DFT results

- monoclinic Sr2SiO4: HSE06 E_form -3.1 eV per atom; vs measured: formation enthalpy -2329 kJ/mol (monoclinic)
- tetragonal BaSrZnWO6 (I-4): r2SCAN atomic volume 13 Å³/atom
- cubic MnCu3 (Pm-3m): r2SCAN atomic volume 12 Å³/atom
- chalcopyrite MgSnAs2 (I-42d): derived from AMSET without the carriers' screening of phonons (r2SCAN's bands fitted to HSE06's, with spin-orbit coupling), and from the phonons' Boltzmann equation (r2SCAN) maximum p-type thermoelectric figure of merit at 900 K (κL scaled from 300 K) 0.482